{"formula": "Cu", "sg": "Fm-3m", "case": "(401) surface, unreconstructed, vicinal to (100)", "xc": "r2SCAN+rVV10 on rescaled PBEsol geometries", "remark": "not checked against measurements", "work function [eV]": 4.46, "expt.": "Cu (Fm-3m): work function = 4.65 eV (clean metal electrode)"}